Simulation summary

Task: estimate the PBEsol result for rhombohedral Li3CaMnAs3 (R-3) (remark: doubtful: it includes the strain energy of another functional's geometry).
Answer: ΔH_f -0.54 eV atom⁻¹